Calculated properties

the reaction BH2OC(CF3)(CHC(CF3)(O))* → BHOC(CF3)(CHC(CF3)(O))* + H* on Ir(211) / optB88-vdW//rev-vdW-DF2 (remark: the same calculation in rev-vdW-DF2 missed its lab check; the barrier may be far too high, as the path may not begin at the reactant's lowest pose) / transition-state level on the energy profile, with the gas-phase reactant as zero: -2.30 eV
the reaction SiCl3I* → SiCl2I* + Cl* on Ni/Si-terminated NiSi(111) / RPBE//rev-vdW-DF2 / transition-state level on the energy profile, with the gas-phase reactant as zero: 1.17 eV
dissociation of adsorbed SiH3CH3 into SiH2CH3* and H* on Si-terminated TaSi2(10-12) / rev-vdW-DF2 (remark: this method missed its lab check; a reactant or product has no intact minimum) / transition-state level on the energy profile, with the gas-phase reactant as zero: -0.77 eV
TiSi2(111) surface reaction Si3H8* → SiH3SiHSiH3* + H* (C54 structure, Si-terminated slab, 10.3 at./nm² of preadsorbed Cl), 1.36 nm² cell / optB88-vdW//rev-vdW-DF2 (remark: the same calculation in rev-vdW-DF2 missed its lab check on clean surfaces' barriers; the layer has a lower arrangement that the search missed; the surface itself rearranges; counts from the reactant's rearranged layer; the top may be too high, as its layer is in a higher form than the reactant's; may include a further rebuilding of the surface) / transition-state level on the energy profile, with the gas-phase reactant as zero: 1.59 eV
the reaction HI* → H* + I* on Al/Ni-terminated NiAl(110) precovered with 10.7 O per nm², 0.94 nm² cell / RPBE//rev-vdW-DF2 (remark: the surface itself rearranges; any barrier to entering the layer is left out; the saddle is mainly another motion than the bond's breaking) / transition-state level on the energy profile, with the gas-phase reactant as zero: 0.31 eV
MoOCl4* dissociation to MoCl4* + O* on Cl/Mo(110) with 8.0 Cl atoms/nm², 1.12 nm² cell / rev-vdW-DF2 (remark: this method missed its lab check on clean surfaces' barriers; the layer rearranges into a higher form than its reference, and a lower one may exist; any barrier to entering the layer is left out) / transition-state level on the energy profile, with the gas-phase reactant as zero: -0.87 eV
the reaction Cu(acac)2* → Cu(CH3C(O)CHC(CH2)O)(acac)* + H* on Al-terminated θ-CuAl2(001) precovered with 15.9 Al per nm², 1.83 nm² cell, acac: acetylacetonate / optB88-vdW//rev-vdW-DF2 (remark: the same calculation in rev-vdW-DF2 missed its lab check on clean surfaces' barriers) / transition-state level on the energy profile, with the gas-phase reactant as zero: -3.23 eV
reaction RuCp2* → Ru(Cp)* + (Cp)* on Ru/Si-terminated CsCl-type RuSi(110) / RPBE//rev-vdW-DF2 (remark: the saddle is mainly another motion than the bond's breaking) / transition-state level on the energy profile, with the gas-phase reactant as zero: 3.06 eV
the reaction Ru(PhEt)(chd)* → Ru(cyclo[CH2CHCHCHCHCH])(PhEt)* + H* on Ru(0001) precovered with 7.5 O per nm², 1.59 nm² cell, PhEt: ethylbenzene, chd: 1,3-cyclohexadiene / rev-vdW-DF2 (remark: this method missed its lab check on clean surfaces' barriers; any barrier to entering the layer is left out) / transition-state level on the energy profile, with the gas-phase reactant as zero: -1.07 eV
scission of surface-bound Al(CH2CHCH2)(CH3)2 into surface-bound Al(CH2CHCH2)(CH3) and CH3 on the Al/Co termination of CoAl(110) / RPBE//rev-vdW-DF2 (remark: the path may not begin at the reactant's pose) / transition-state level on the energy profile, with the gas-phase reactant as zero: -0.72 eV
MoOCl4* → MoOCl3* + Cl* on Si-terminated tetragonal MoSi2(112) with 16.9 preadsorbed Si atoms/nm², 1.24 nm² cell / r²SCAN+rVV10//rev-vdW-DF2 (remark: the same calculation in rev-vdW-DF2 missed its lab check on clean surfaces' barriers; the layer has a lower arrangement that the search missed; the saddle has no imaginary mode on a rigid slab; the surface itself rearranges; counts from the reactant's rearranged layer; the saddle is mainly another motion than the bond's breaking) / transition-state level on the energy profile, with the gas-phase reactant as zero: -2.77 eV / change in transition-state energy from the clean surface, with both energies relative to the gas: 0.32 eV
reaction Rh(acac)(cod)* → Rh(CH3C(O)CHC(CH2)O)(cod)* + H* on Rh(111) precovered with 10.2 Si per nm², 1.57 nm² cell, acac: acetylacetonate, cod: 1,5-cyclooctadiene / r²SCAN+rVV10//rev-vdW-DF2 (remark: the same calculation in rev-vdW-DF2 missed its lab check on clean surfaces' barriers; the barrier may be far too high, as the path may not begin at the reactant's lowest pose; only an estimate, as no saddle converged; the slab's lower magnetic state isn't used) / transition-state level on the energy profile, with the gas-phase reactant as zero: -3.03 eV
dissociation of adsorbed SiBrCl3 into SiBrCl2* and Cl* on Si-terminated Mo3Si(110) / rev-vdW-DF2 (remark: this method missed its lab check; DFT didn't follow the whole path) / transition-state level on the energy profile, with the gas-phase reactant as zero: -0.34 eV
H loss from cyclo[CH2CH2CH2CH2CHCH]* to the surface, giving cyclo[CH2CH2CH2CHCHCH]* + H*, on N/Ti-terminated TiN(100) / RPBE//rev-vdW-DF2 / transition-state level on the energy profile, with the gas-phase reactant as zero: 1.87 eV
reaction Co(acac)3* → Co(CH3C(O)CHC(CH2)O)(acac)2* + H* on Co/Si-terminated CoSi(100), acac: acetylacetonate / RPBE//rev-vdW-DF2 / transition-state level on the energy profile, with the gas-phase reactant as zero: 1.80 eV
SiHF3* -> SiF3* + H* on PtSi(011) with Si termination, in the b < a < c setting / RPBE//rev-vdW-DF2 / transition-state level on the energy profile, with the gas-phase reactant as zero: 0.54 eV
scission of surface-bound Al(CH3)2Cl into surface-bound Al(CH3)Cl and CH3 on Ni(111) / rev-vdW-DF2 (remark: this method missed its lab check; it probably has a faster way to split; the top lies below the separated reactants or products) / transition-state level on the energy profile, with the gas-phase reactant as zero: -1.56 eV
dissociation of adsorbed Co(CH2CHCH2)(CO)3 into adsorbed Co(CH2CHCH2)(CO)2 and CO on the Si-terminated CoSi2(111) surface / RPBE//rev-vdW-DF2 / transition-state level on the energy profile, with the gas-phase reactant as zero: 1.13 eV
Si2H6* dissociation to SiH3SiH2* + H* at the (111) surface of copper / r²SCAN+rVV10//rev-vdW-DF2 (remark: the same calculation in rev-vdW-DF2 missed its lab check; it probably has a faster way to split) / transition-state level on the energy profile, with the gas-phase reactant as zero: -1.42 eV
dissociation of adsorbed CH3CCH into CH3CC* and H* on Al-terminated RuAl(100) / rev-vdW-DF2 (remark: this method missed its lab check) / transition-state level on the energy profile, with the gas-phase reactant as zero: -0.74 eV